Simulation summary

Crystal & Case & Method & Shortest bond from adsorbate Cl to surface Ta [Å] \\
\hline
Ta(110) with adsorbed Cl$_{2}$ and no other surface species or termination layer & coverage 0.81 per nm², reacted: split into 2 × Cl (on Ta), 1 Cl-Cl bond opened & rev-vdW-DF2 & 2.57 \\